Simulation summary

At the PBEsol on HSE06 geometries level, Li(Ga)–Fe(Ga) in wurtzite GaN (charge 0, spin 5/2, about C1 symmetry, nucleus: Ga with 4 N at 1.93 to 1.95 Å, 4.51 Å from the atom with the most spin) (remark: the ground state is unsure; may be spin-contaminated; not a gapped ground state in this method; the isotropic part lacks core polarization) shows a gallium-69 contact hyperfine constant of -14.8 MHz and a b(⁶⁹Ga) (axial hf term, A∥ = a + 2b) of 0.47 MHz.